Calculations on tetragonal Ba2PbTi3O9 [P4/mmm] (pressure: 5 GPa) with LAK yield a me* of 0.69 m0. Calculations on SnPbSSe [Pm] (-2.25% uniaxial strain along [010]) with rev-vdW-DF2 yield a me* of 0.17 m0. With LDA, we obtain for tetragonal CsAgF2 [P4/mmm] a me* of 0.43 m0. Calculations on In2Ga6Se5S3 [P3m1] (+1.6% uniaxial strain along [11-20]) with PBE+D3(BJ) yield a me* of 0.12 m0. With PBE, we obtain for a sheet of Pt2ZrTiS8 (lattice fixed to that of Hf2ZrTiS8) (remark: doubtful) a me* of 0.81 m0. Calculations on Ga2AlN3 [P3m1] (-1% uniaxial strain along [11-20]) with PBEsol yield a me* of 0.23 m0. Calculations on Sc2GaAlO6 [Cm] (on the lattice of In2GaAlO6) with LDA yield a me* of 0.50 m0. With PBE, we obtain for trigonal YLuO3 [P3m1] (ε_biax = -2% in the (0001) plane) a me* of 0.50 m0. Calculations on monoclinic hafnium trisulfide [P21/m] (ε_biax = +1.5% in the (001) plane) with LDA yield a me* of 0.60 m0. With PBE, we obtain for rhombohedral Li2MgSi2O6 [R-3] (pressure: 3 GPa) a me* of 0.45 m0. Calculations on alpha-CsPbI3 [Pm-3m] with LDA yield a me* of 0.12 m0. With vdW-DF-cx, we obtain for a sheet of MoSSe (+2% in-plane biaxial strain) a me* of 0.49 m0. Calculations on tetragonal KLaSn2O6 [P4/mmm] with SCAN yield a me* of 0.23 m0. Calculations on orthorhombic HfSi2O6 [C222] with AM05 yield a me* of 0.59 m0. Calculations on SnSiC2 [P63mc] (+4.5% shear strain between [1-100] and [0001]) with PBEsol (remark: doubtful) yield a me* of 0.31 m0. Calculations on tetragonal niobium dioxide [I41/a] (ε_biax = -1.5% in the (001) plane) with PBEsol (remark: doubtful: the gap is so narrow that the bands may be inverted) yield a me* of 0.36 m0. With GLLB-SC, we obtain for monoclinic MgCd2HgTe4 [Cm] a me* of 0.10 m0. With rev-vdW-DF2, we obtain for monoclinic ordered MoS0.25Se1.75 [Pm] (under uniaxial strain of +2.4% in the [100] direction, other dimensions fixed) a me* of 0.81 m0. Calculations on Ca2AsCl [P3m1] with WC yield a me* of 0.32 m0. With PBE, we obtain for tetragonal Ba3SnTi2O9 [P4/mmm] a me* of 0.67 m0. With PBE, we obtain for rhombohedral Sr2OS [R-3m] a me* of 0.47 m0. Calculations on monoclinic HgZn7Se4S4 [Pm] (ε_biax = -1% in the (001) plane) with PBEsol yield a me* of 0.11 m0. With PBEsol, we obtain for Rb2AgSbCl6 [Fm-3m] (+2.4% biaxial strain in the (111) plane, other dimensions held) (remark: doubtful) a me* of 0.35 m0. Calculations on monoclinic ordered Ge0.5Si0.5O2 [Cc] (ε_biax = -1.6% in the (001) plane) with revPBE yield a me* of 0.72 m0.